DFT results

When Zn segregated at the Σ5 (210)[001] symmetric tilt grain boundary in bcc W (substituting for W 0.3 Å from the boundary plane, one solute atom per 0.90 nm²) is calculated with r²SCAN (remark: this method missed its lab check), the impurity segregation energy with respect to the substitutional position in bulk W (negative = attractive) is -1.27 eV.